First-principles data

formula & system & theory & remark & GS spin multiplicity \\
\hline
gaseous Mo(N(CH3)2)3(SiHCl2) & - & ωB97M-V//ωB97X-D3(BJ) & - & 1 \\
gaseous Rh(cyclo[CH2CHCHCHCHCH])(MeCp) & - & ωB97M-V//ωB97X-D3(BJ) & - & 2 \\
gaseous MoCl5(thf)⁺ & cation of: pentachloro(tetrahydrofuran)molybdenum & ωB97M-V//ωB97X-D3(BJ) & - & 1 \\
gaseous CoCp(C2Me2)⁻ & anion of: (2-butyne)(cyclopentadienyl)cobalt & ωB97M-V//ωB97X-D3(BJ) & - & 2 \\
gaseous NiCl2(CO)3 & - & ωB97M-V//ωB97X-D3(BJ) & - & 3 \\
gaseous MnCp(CO)(N2)⁺ & cation of: carbonyl(cyclopentadienyl)(dinitrogen)manganese & ωB97M-V//ωB97X-D3(BJ) & a ground state's spin is unsure & 6 \\
gaseous Rh(CH3)2F4 & - & ωB97M-V//ωB97X-D3(BJ) & - & 2 \\
gaseous CoCp(C4H6)⁻ & rearranged, anion of: (butadiene)(cyclopentadienyl)cobalt & ωB97M-V//ωB97X-D3(BJ) & a ground state's spin is unsure & 2 \\